Simulation summary

r²SCAN+D3(BJ)-ATM predicts that the Au_Pt defect (site 2 of 3) in GePt5Sc2 [Pbam, orthorhombic] (5% Au) has a density of electronic states g(E) within roughly 0.4 eV on either side of the Fermi level of 0.443 states/eV per atom.
hybrid DFT (HSE06) predicts that the neutral V_Zn defect (12-fold site) in Ag5AuZn6 [P-1, triclinic] (24-atom cell) (remark: doubtful: the k-mesh, or the interpolation on it, may be too coarse) has a density of electronic states g(E) within roughly 0.4 eV on either side of the Fermi level of 0.233 states/eV per atom.
MS-PBEl gives Ba3InO9Sb2 [P-3m1, trigonal] a density of electronic states g(E) within roughly 0.4 eV on either side of the Fermi level of 0.053 states/eV per atom.
DFT (r2SCAN) predicts that the neutral V_Co defect in Al6CoNi3Ru2 [P3m1, trigonal] (48-atom cell) has a density of electronic states g(E) within roughly 0.4 eV on either side of the Fermi level of 0.450 states/eV per atom.
DFT (r2SCAN) predicts that the W_Cr defect in CrGa4 [R-3m, rhombohedral] (1 in 5) has a density of electronic states g(E) within roughly 0.4 eV on either side of the Fermi level of 0.192 states/eV per atom.
HISS predicts that the neutral V_Co defect (6-fold site) in Co5NiS8 [I-4m2, tetragonal] (28-atom cell) has a density of electronic states g(E) within roughly 0.4 eV on either side of the Fermi level of 0.173 states/eV per atom.
OFR2 predicts that Al substituting for Zn (next to 8 Sc and 6 Zn) in Sc5FeZn4 [P4/mmm] (1 in 16) has a density of electronic states g(E) within roughly 0.4 eV on either side of the Fermi level of 0.740 states/eV per atom.
rVV10 gives the Ag_Pd defect in δ-Al3Pd2 [P-3m1, trigonal] (1 in 18) a density of electronic states g(E) within roughly 0.4 eV on either side of the Fermi level of 0.237 states/eV per atom.
DFT (r2SCAN) gives a neutral Al vacancy (next to 4 Al, 4 Cu and 4 Mn) in Mn3CuAl4 [P4/mmm] (32-atom cell) a density of electronic states g(E) within roughly 0.4 eV on either side of the Fermi level of 0.471 states/eV per atom, a degree of spin polarisation around E_F of -26.78 %, a total magnetic moment per cell of 33.67 μ_B and a maximum local spin moment of 3.114 μ_B.
DFT (r2SCAN) predicts that P2TaTi [Pc, monoclinic] has a density of electronic states g(E) within roughly 0.4 eV on either side of the Fermi level of 0.622 states/eV per atom and an enthalpy of mixing ΔH_mix from the I41md end members TiP and TaP of 15.22 meV atom⁻¹.
HSEsol predicts that the Zr_Nb defect in GaNb2Zn3 [R-3m, rhombohedral] (1 in 8) has a density of electronic states g(E) within roughly 0.4 eV on either side of the Fermi level of 0.349 states/eV per atom.
DFT (r2SCAN) predicts that AuSb3Sn4 [Pmn21, orthorhombic] has a density of electronic states g(E) within roughly 0.4 eV on either side of the Fermi level of 0.156 states/eV per atom.
BEEF-vdW gives D0a NbPt3 a density of electronic states g(E) within roughly 0.4 eV on either side of the Fermi level of 0.620 states/eV per atom.
DFT-PBEsol gives the neutral Vac_Pt defect (site 2 of 5) in NiPt14V [P4/mmm, tetragonal] (32-atom cell) a density of electronic states g(E) within roughly 0.4 eV on either side of the Fermi level of 1.320 states/eV per atom, a degree of spin polarisation around E_F of -2.23 % and a maximum local spin moment of 0.508 μ_B.
MS-B86bl gives Co2CuRu [P4/mmm, tetragonal] a density of electronic states g(E) within roughly 0.4 eV on either side of the Fermi level of 0.691 states/eV per atom, a degree of spin polarisation around E_F of -18.04 % and a maximum local spin moment of 1.978 μ_B.
DFT-PBEsol predicts that Ag3AlSn4Sr2 [P-4m2, tetragonal] (remark: doubtful) has a density of electronic states g(E) within roughly 0.4 eV on either side of the Fermi level of 0.264 states/eV per atom.